Calculated properties

Ge, substitutional tantalum impurity, charge +1, Ta relaxed off the site, like an interstitial beside a vacancy, no free-carrier scattering, 1e20 defects/cm³ by r²SCAN + T-matrix and Boltzmann transport (remark: this method missed its lab check on dopants that give free carriers) → mean phonon-defect scattering rate τ⁻¹ at 0.5 THz from the mass perturbation V$_M$ alone 0.026 ns⁻¹, mean phonon-defect scattering rate τ⁻¹ at 1 THz from the mass perturbation V$_M$ alone 0.59 ns⁻¹, mean phonon-defect scattering rate τ⁻¹ at 1.5 THz from the mass perturbation V$_M$ alone 7.6 ns⁻¹, mean phonon-defect scattering rate τ⁻¹ at 2 THz from the mass perturbation V$_M$ alone 55 ns⁻¹, mean phonon-defect scattering rate τ⁻¹ at 3 THz from the mass perturbation V$_M$ alone 21 ns⁻¹, mean phonon-defect scattering rate τ⁻¹ at 4 THz from the mass perturbation V$_M$ alone 8.4 ns⁻¹
monoclinic (P21/c) HfO2 with Sc on 3.12% of the cation sites and V on 3.12% of the cation sites, stress-free, one quasi-random Hf30ScVO64 cell by r2SCAN (remark: not checked against measurements) → average high-frequency dielectric constant ε$_∞$ 4.68
HfSiO$_4$ (I4$_1$/amd, No. 141), aluminum–aluminum complex (Al$_\text{Si}$–Al$_\text{Si}$), charge -1, spin 1/2, about Cs symmetry, nucleus: O with 1 Si at 1.63 Å and 2 Hf at 2.11 to 2.30 Å, 2.79 Å from the atom with the most spin, mean of 2 alike by DD-PBE0 on HSE06 geometries (remark: this charge is never the stable one) → isotropic ¹⁷O HFCC -4.89 MHz, axial component of the ¹⁷O hyperfine tensor, (A∥ − A$_{iso}$)/2 -5.03 MHz, ¹⁷O quadrupole coupling constant 2.91 MHz, local spin population from Voronoi analysis 0.026 electrons
monoclinic HfO$_2$ (P2$_1$/c, No. 14), indium–copper complex (In$_\text{Hf}$–Cu$_\text{i}$), in its lowest form at each charge by HSE06 (remark: not checked against measurements) → defect relaxation volume for q = 0 8.5 Å3, strain derivative of the formation energy in charge state 0 under tensile biaxial strain in the (001) plane -138 meV/%, ∂E$_{form}$/∂ε for [100] uniaxial loading with free lateral relaxation, tensile strain positive, charge 0 -60 meV/%